DFT results

We ran r2SCAN+rVV10 on single Re atom on freestanding 1T-PtS$_{2}$ monolayer with one S vacancy in the top S layer (remark: this method missed its lab check; the saddle is unconfirmed) and found that its saddle-point energy for permeation relative to the free atom is -1.18 eV and its transition-state energy of through-layer migration, bulk rhenium as reference is 6.78 eV.

We ran r2SCAN+rVV10//rev-vdW-DF2 on Al(CH$_{3}$CH(CH$_{2}$)CH$_{3}$)2(EtCp)_ads → Al(CH$_{3}$CH(CH$_{2}$)CH$_{3}$)(EtCp)_ads + CH$_{3}$CH(CH$_{2}$)CH$_{3}$_ads on the Al-terminated Ni$_{2}$Al$_{3}$ (10$\bar{1}$1) surface (remark: the same calculation in rev-vdW-DF2 missed its lab check; an adsorbate's ring lies on the surface, and has nearly left its metal; the barrier may be too low, as DFT didn't follow the whole path) and found that its E$_{TS}$ − E$_{IS}$, with the adsorbed reactant as initial state is 0.59 eV.

When (Sr, Nb):Hf$_{0.5}$Zr$_{0.5}$O$_{2}$, antipolar orthorhombic Pbca, Sr/(all cations) = 6.25%, Nb/(all cations) = 12.5% (fully relaxed Hf$_{13}$Zr$_{13}$Nb$_{4}$Sr$_{2}$O$_{64}$ supercell, one special quasi-random structure) is calculated with HSE06 on r2SCAN+rVV10 geometries (remark: not checked against measurements), the energy difference from the polar Pca2_1 phase, E − E(Pca2_1) is -6.1 meV per formula unit.

We ran DFT-HSE06 on Si_C near the SiO$_{2}$/4H-SiC heterointerface, model 3 with both polar faces (site bound to 4 Si in 4H-SiC, 6.4 Å from interface 1, where its (0001) silicon face meets SiO$_{2}$) (remark: one site in one model; this method missed its lab check) and found that its vertical +1-to-0 level measured from the valence band maximum of 4H-SiC is 0.75 eV, its E$_{relax}$ after vertical transition (+1 → 0) is 0.39 eV, its vertical 0-to-+1 level measured from the valence band maximum of 4H-SiC is 0.04 eV, its E$_{relax}$ after vertical transition (0 → +1) is 0.32 eV and its configuration coordinate displacement ΔQ for the +1/0 transition is 1.1 amu^½ Å.

We ran HSE06 on r2SCAN geometries on a Ga atom (with a share of the trapped electrons; neighbours O at 1.89, 1.89 and 1.94 Å; nearest metal In at 2.81 Å; 1.58 Å from the defect) at an O vacancy with one H 2.5 Å away (charge -1; as H on metal; the missing O was bonded to 3 In and 1 Ga; the metals nearest to the vacant site are Ga at 1.6 Å, In at 2.1 Å, In at 2.2 Å, In at 2.4 Å and In at 3.6 Å) in amorphous indium gallium zinc oxide with an atomic ratio of In:Ga:Zn = 10:1:1 (remark: such values missed their lab check; a learned potential made the glass; the structure isn't a minimum in HSE06; metals trap two of the electrons, and in HSE06 such forms are almost never as stable as charge +1; the sign means little, as η is near 1) and found that its ⁷¹Ga quadrupole coupling C_Q (eQV_zz/h) is -17.1 MHz and its electric field gradient asymmetry parameter is 0.92.

When the (Mn$_\text{Ga}$–B$_\text{Ga}$) defect complex in wurtzite gallium nitride in P6$_{3}$mc, #186 (charge -1, C1 symmetry, local vibrational mode: the 4th highest of 7, mainly a stretch of N-B, in a phonon gap) is calculated with DFT-r2SCAN (remark: its lab check passed, but had no case like this), the harmonic vibrational frequency is 504 cm-1 and the harmonic wavenumber after ¹⁴N → ¹⁵N isotope substitution at an N site 1.71 Å from the defect B atom is 498 cm-1.

When Ti(NMe2)4 adsorbed on Ge(100)-(2×1), with one OH and one H on each dimer, and every OH on the same side of the row (coverage 0.78 per nm², reacted: split into TiC6H19N3O (with OH from the surface, unbound) and C2H6N (on Ge), 1 Ti-N bond opened) is calculated with RPBE-D3//r2SCAN+rVV10 (remark: not checked against measurements; other products may be lower), the reactive adsorption energy from the gas (negative if exothermic) is -1.23 eV.

We ran TASK on an O vacancy near the interface of Hf$_{0.5}$Zr$_{0.5}$O$_{2}$/SiO$_{2}$ on the Si(001) substrate (1.1 Å into the amorphous Hf0.5Zr0.5O2 from interface 2, the first interface of SiO2 with Hf0.5Zr0.5O2, at a site bonded to 1 Hf + 2 Zr) (remark: one site in one model; not converged with the cell's size; a lower structure may be missing; the same calculation in HSE06 missed its lab check) and found that its defect level (+2/0) above E$_{V}$ of silicon is 0.82 eV.

When an O atom (bonded to 2 In and 2 Zn; 2.82 Å from the defect) at interstitial H (charge -1; as H on metal; nearest metals In at 1.8 Å, Zn at 1.9 Å, Zn at 2.1 Å, In at 2.9 Å and In at 2.9 Å) in amorphous In-Zn-O with In:Zn = 1:2 is calculated with DFT-r2SCAN (remark: not checked against measurements; a learned potential made the glass; usually not the lowest form at this charge; without the cell's charged background, about 0.2 eV higher per unit of positive charge; with the core hole its sign may differ), the initial-state O 1s binding energy relative to the average for oxygen in the defect-free film is 0.03 eV and the ΔE$_{B}$(O 1s, initial state) with respect to the same site in the defect-free cell is 0.10 eV.

When an N atom (bonded to 2 C and Si, and to Cu of the surface; one of 2 alike) of intact adsorbed SiMe(NMe2)3 on bare Cu(111) (coverage 1.14 per nm²) is calculated with RPBE ΔSCF on r2SCAN+rVV10 geometries (remark: not checked against measurements; the hole is probably overscreened in this small cell), the core-level N 1s binding-energy shift (relative to N bonded to 2 C and Si in gaseous SiMe(NMe2)3, after adding the adsorbate-free surface's work function) is 0.43 eV.

When monoclinic Hf$_{0.5}$Zr$_{0.5}$O$_{2}$, space group P21/c, with Sr on 3.12% and W on 3.12% of cation sites (fully relaxed Hf$_{15}$Zr$_{15}$SrWO$_{64}$ supercell, one special quasi-random structure) is calculated with r2SCAN+rVV10 (remark: not checked against measurements), the one third of the trace of the optical dielectric tensor is 4.80.

We ran DFT-HSE06 on the (La$_\text{Hf}$–C$_\text{O}$) defect complex in ordered Hf$_{0.5}$Zr$_{0.5}$O$_{2}$ in Pc, #7 (polar orthorhombic phase, Hf and Zr in alternate (001) planes, charge 0, spin 1/2, on the O site with 2 Hf and 2 Zr at a mean 2.19 Å, about C1 symmetry, nucleus: Zr with 6 O at 2.05 to 2.18 Å and 1 C at 2.59 Å, 2.59 Å from the atom with the most spin) (remark: this charge is never the stable one; the isotropic part is numerically unsure by about 3 MHz; the isotropic part lacks core polarization) and found that its smallest-magnitude principal value of the ⁹¹Zr hyperfine tensor is -25.8 MHz, its intermediate-magnitude principal value of the ⁹¹Zr hyperfine tensor is -28.8 MHz and its largest-magnitude principal value of the ⁹¹Zr hyperfine tensor is -53.9 MHz.